Calculated properties

MACE-MPA-0 (machine-learned potential) predicts that Al2 Au1 Bi2 (C2/c) has an E_f of -0.05 eV/atom.

DFT (PBE) predicts that F6 Li1 Pt1 (R-3) (biaxial ε_∥ = +0.75%, (0001) plane) has a mean atomic volume of 13.0 A^3/atom.

As measured, CuCl (sphalerite, F-43m) has a band gap of 3.4 eV (4.2 K, direct). B3LYP predicts that wurtzite CuCl has a calculated energy gap of 2.01 eV.

DFT (PBE) gives a 2D sheet of Mo1 Re1 S4 (remark: doubtful: the average over energy may be far from the value at the Fermi level itself, and can even change the other way) a near-Fermi-level density of states (DOS, window half-width ≈ 0.2 eV) of 0.540 states/eV per atom.